Computed values

At the HSE06 level, the (110) surface of ZrNb4Mn5 in P4/mmm (6.5 Å film) shows a calculated band gap of 0.00 eV. At the HSE06 level, neutral cesium on the potassium site in ordered Cs0.5K0.5MgSb in P4mm, No. 99 (24-atom cell, from the pure elements) (remark: doubtful: it includes the strain energy of another functional's geometry) shows a defect formation enthalpy ΔH_f of -0.02 eV. At the r²SCAN+D3(BJ)-ATM level, O6RuSr2Ti in Fm-3m, No. 225 shows a spin polarization near the Fermi level of -98.41 % and a maximum atom-resolved spin moment of 1.248 Bohr magnetons. According to HSE06, a (100)-oriented Ir5Pt surface in Cmmm, No. 65 (3.8 Å film) has a density of states within about 0.2 eV of the Fermi energy of 1.306 states/eV per atom. According to r2SCAN, Al2Co2IrPtTi2 in P-4m2, No. 115 has a unit-cell parameter a of 4.263 Å and a lattice parameter c of 6.035 Å. According to PBEsol, the (010) surface of In2VO5 in Cmcm (10.7 Å film) has a net spin moment of 0.07 Bohr magnetons per atom. At the rev-vdW-DF2 level, a 2D slab of Se3V2 in C2/m, No. 12 (1 layer) shows a work function φ of 5.13 eV. At the N12 level, potassium replacing yttrium in B6Y in Pm-3m, No. 221 (1 in 4) (remark: doubtful) shows a substitution energy of 1.51 eV. According to vdW-DF3-opt2, the (10-10) surface of Y3PdIn2Al3 in P-62m (12.3 Å film) has a density of states within about 0.2 eV of the Fermi energy of 0.644 states/eV per atom. At the HSE12s level, RhSnZr in P-62c, No. 190 shows a density of states within about 0.4 eV of the Fermi energy of 0.285 states/eV per atom. At the r²SCAN+rVV10 level, In7FeSe8 in Cm (far pair) (remark: doubtful: it includes the strain energy of another functional's geometry) shows an E_int of the pair (< 0 for attraction) of -0.028 eV. According to LDA, AlSc2Zn in P4/mmm, No. 123 has a density of states within about 0.4 eV of the Fermi energy of 0.629 states/eV per atom. According to HSE06, the (110) surface of TaVWSi6 in Fmm2 (7.9 Å film) has a work function φ of 4.77 eV. At the PBEsol+D3(BJ) level, a neutral P-on-As antisite in Al6NP4As in Pm (48-atom cell, from the pure elements) (remark: doubtful: it includes the strain energy of another functional's geometry) shows a defect formation enthalpy ΔH_f of -0.41 eV. At the rVV10 level, antimony replacing silicon in ordered SiS0.5Se1.5 in Cm, No. 8 (25% Sb) shows a net spin magnetization integrated over the cell of 0.990 Bohr magnetons and a maximum atom-resolved spin moment of 0.211 Bohr magnetons. According to MACE-MPA-0 (machine-learned potential), aluminum replacing silicon (site 3 of 5) in GeSi5Sn6 in Pm, No. 6 (1 in 10) has a substitution energy of 0.03 eV.